Calculated properties

trigonal SrZn2As2(0001)/cubic indium phosphide (111)B heterojunction
functional: r²SCAN+rVV10 with HSE06 band edges
valence offset (film less substrate): 0.123 eV
conduction offset (film less substrate): -0.171 eV